With PBEsol, we obtain for Ni₉Al₂Ge (space group P4/mmm) (+1.5% equibiaxial strain in (100)) a lattice constant c of 10.73 angstrom, a volumetric mass density of 8.216 g cm⁻³, a ⟨dNN⟩ of 2.480 angstrom, a minimum first-shell distance around Ni of 2.479 angstrom, a maximum first-shell bond length around nickel of 2.535 angstrom and a strain component in the direction normal to (100) of -1.923 %.